Calculated properties

ZnSnN2 [P3m1] was studied in r²SCAN, where its magnetic moment per atom equals 0.0 μ_B/atom.
Y2Ir2Ge [C2/c] was studied in r²SCAN, where its magnetic moment per atom equals 0.0 μ_B/atom.
Within optB86b-vdW, K3BrCl2 [P-3m1] is found to have a magnetic moment per atom of 0.0 μ_B/atom.
MnRhSi [Pnma] was studied in r²SCAN, where its magnetic moment per atom equals 1.3 μ_B/atom.